trigonal La$_3$Te$_2$S in P$\bar{3}$m1
functional: r²SCAN+rVV10
interband part of Im ε(ω) at a photon energy of 3 eV: 3.1
interband part of Im ε(ω) at a photon energy of 5 eV: 8.2

hexagonal Pd$_6$BiSb$_2$ in P$\bar{6}$2m
functional: r2SCAN meta-GGA
interband part of Im ε(ω) at a photon energy of 3 eV: 11
interband part of Im ε(ω) at a photon energy of 5 eV: 8.0